DFT results

compound  space group  system  theory  remark  result  expt.
Cd4S2SeTe  R3m  +1.5% uniaxial strain along [1-100], other dimensions held  PET-OMAD-S (machine-learned potential)  -  lowest zone-center optical phonon frequency (negative if imaginary) 24.96 cm⁻¹  -
GaBiO4  #65  -  BEEF-vdW  doubtful  lowest zone-center optical phonon frequency (negative if imaginary) 86.35 cm⁻¹  -
Nb5Cr  P4/mmm  -  r²SCAN  -  lowest zone-center optical phonon frequency (negative if imaginary) 30.27 cm⁻¹  -
antiperovskite Co3MgC  Pm-3m  -  GGA-PBEsol  -  lowest zone-center optical phonon frequency (negative if imaginary) 166.9 cm⁻¹  -
tetragonal SrTiO3  #140  uniaxial strain ∥ [100]: +1%  r²SCAN  -  lowest zone-center optical phonon frequency (negative if imaginary) -122.0 cm⁻¹; mean high-frequency relative permittivity 5.654; directionally averaged long-wavelength refractive index 2.378  unstrained SrTiO3 (Pm-3m): electronic permittivity = 6.1 (from refractive index squared), refractive index = 2.49 (average index, visible)
NaDyS2  R-3m  -  r²SCAN  -  lowest zone-center optical phonon frequency (negative if imaginary) 121.6 cm⁻¹  -
SnNbS3Se  #156  -  r2SCAN+rVV10  -  lowest zone-center optical phonon frequency (negative if imaginary) 28.29 cm⁻¹  -
Pt3TeS5  #8  -  rVV10  -  lowest zone-center optical phonon frequency (negative if imaginary) 55.97 cm⁻¹  -
AlCl3  #148  pressure: 6 GPa  vdW-DF2  -  lowest zone-center optical phonon frequency (negative if imaginary) 134.8 cm⁻¹  -
alpha-Bi2Te3  -  -  SevenNet-l3i5+D3(BJ) (machine-learned potential)  -  lowest zone-center optical phonon frequency (negative if imaginary) 38.31 cm⁻¹  -
SrSc2Se4  #227  -  PET-OMAD-S (machine-learned potential)  -  lowest zone-center optical phonon frequency (negative if imaginary) 54.76 cm⁻¹  -
TaNbPt2Zn8  #12  -  r²SCAN  -  lowest zone-center optical phonon frequency (negative if imaginary) -62.49 cm⁻¹  -